{"formula": "(110)-oriented rock-salt scandium mononitride surface", "case": "9.6 Å slab", "xc": "HSE06 hybrid DFT", "computed VBM–CBM gap [eV]": 1.44, "experiment": "bulk ScN (Fm-3m): band gap 0.9 eV"}
{"formula": "ordered CdS0.5Se0.5", "sg": "P4/mmm", "xc": "revPBE", "computed VBM–CBM gap [eV]": 0.00}
{"formula": "TaNbW2O8", "sg": "Cmm2", "xc": "TPSS", "computed VBM–CBM gap [eV]": 0.00}
{"formula": "(101)-oriented RuNi surface", "sg": "P4/mmm", "case": "4.2 Å slab", "xc": "GGA-PBE", "computed VBM–CBM gap [eV]": 0.00}
{"formula": "trisilicon tetranitride", "case": "thin film exposing the (0001) face, approximately 7 Å thick", "xc": "HSE06@PBE", "computed VBM–CBM gap [eV]": 3.30}
{"formula": "WZrTe4", "sg": "Pmn21", "xc": "DFT-LDA", "computed VBM–CBM gap [eV]": 0.00}
{"formula": "ordered SnSe0.25S1.75", "sg": "P3m1", "xc": "PBE+D3", "computed VBM–CBM gap [eV]": 0.97}
{"formula": "BaSrBi4O8", "case": "two-dimensional crystal", "xc": "HSEsol", "computed VBM–CBM gap [eV]": 3.91}